Calculated properties

Ge3Nd2Ni (space group Imm2), (112) surface plane / DFT-r2SCAN / adsorption energy of whole CH4 in r2SCAN: -0.20 eV
AlGd3NiO7 (space group P6_3), (11-20) surface plane / DFT-r2SCAN / adsorption energy of whole CH4 in r2SCAN: -0.33 eV
RhSn2Y3 (space group Pnma), (101) surface plane / DFT-r2SCAN / adsorption energy of whole CH4 in r2SCAN: -0.20 eV
Bi11Co2Er9Ni6Zr2 (space group C2), (001) surface plane / DFT-r2SCAN / adsorption energy of whole CH4 in r2SCAN: -0.22 eV
corundum-type O3Ti2, (01-12) surface plane / DFT-r2SCAN / adsorption energy of whole CH4 in r2SCAN: -0.21 eV
HfNi8InGa6 (space group Pm-3m), (110) surface / DFT-r2SCAN / adsorption energy of whole CH4 in r2SCAN: -0.30 eV
HfLi8O6 (space group P6_3cm), (10-10) surface plane / DFT-r2SCAN / adsorption energy of whole CH4 in r2SCAN: -0.14 eV
Al2O4V (space group P4_122), (110) surface plane / DFT-r2SCAN / adsorption energy of whole CH4 in r2SCAN: -0.26 eV